Simulation summary

According to rSCAN, a sheet of Sn2S3 in P21/m (2 layers) has a computed lowest direct bandgap of 1.279 eV. At the DFT-HSE06 level, Na2TlPS4 in I-42m shows a computed lowest direct bandgap of 3.884 eV. According to DFT-PBEsol, MgY2Te4 in C2/m has a computed lowest direct bandgap of 0.862 eV. According to DFT (LDA), CoPS in Pca21 has a computed lowest direct bandgap of 1.506 eV.